We ran r2SCAN on Li2TaNbO6 [R3] and found that its electronic permittivity is 4.79, its lowest optical vibration at Γ is 150 cm⁻¹ and its highest vibration at Γ, with the longitudinal shift is 902 cm⁻¹. When KLaPdO3 [Immm] is calculated with r2SCAN, the electronic permittivity is 4.70, the lowest optical vibration at Γ is 25 cm⁻¹ and the highest vibration at Γ, with the longitudinal shift is 630 cm⁻¹. When Al4GeO8 [C2/m] is calculated with HSE06, the electronic permittivity is 2.97, the lowest optical vibration at Γ is 174 cm⁻¹ and the highest vibration at Γ, with the longitudinal shift is 952 cm⁻¹. Experimentally, SiO2 (amorphous) has an electronic permittivity of 2.15 (high-frequency dielectric constant). When moganite (SiO2) is calculated with r2SCAN, the electronic permittivity is 2.38, the lowest optical vibration at Γ is 64 cm⁻¹ and the highest vibration at Γ, with the longitudinal shift is 1254 cm⁻¹. When Ti3W2O12 [Pbcn] is calculated with HSE06, the electronic permittivity is 4.09, the lowest optical vibration at Γ is 50 cm⁻¹ and the highest vibration at Γ, with the longitudinal shift is 1067 cm⁻¹. We ran HSE06 on beta-TaON [P2_1/c] and found that its electronic permittivity is 7.14, its lowest optical vibration at Γ is 132 cm⁻¹ and its highest vibration at Γ, with the longitudinal shift is 857 cm⁻¹.